DFT results

Task: estimate the HSE06 on r²SCAN geometries result for the 24 Ga atoms in low-density a-InGaZnO₄ (ρ = 4.75 g/cm³) (quenched sample no. 1, free of defects) (remark: such values missed their lab check; a learned potential made the glass).
Answer: avg. ⁷¹Ga QCC magnitude (C_Q, all sites) 18.0 MHz and site-averaged magnitude of the ⁷¹Ga NMR quadrupolar coupling C_Q (22 sites with 4 O in the first coordination shell) 18.5 MHz

Q: What does transition-state theory on r²SCAN+rVV10 give for the reaction [C2H3O2]* + Hf(MeCp)2Me2 → Me* + [C2H3O2]Hf(MeCp)2Me (Hf(MeCp)2Me2 = dimethylbis(methylcyclopentadienyl)hafnium) at a full inhibitor layer of acetic acid (bound by AcOH + OH* → C2H3O2* + H2O; 3.4 per nm²) on a-SiO₂ with an OH site density of 4.1 sites/nm² (1.45 nm² surface unit cell, gas-phase pressure of 10 Pa) (remark: not checked against measurements; an unconfirmed saddle; one patch of a glass that a learned potential made; the separated products may be too high; the slab has a lower form; with estimated vibrations)?
A: The log10(net TOF / s⁻¹) at 150 °C, without competing reactions is -10.3, the log10(net TOF / s⁻¹) at 250 °C, without competing reactions is -8.8 and the log10(net TOF / s⁻¹) at 350 °C, without competing reactions is -7.7.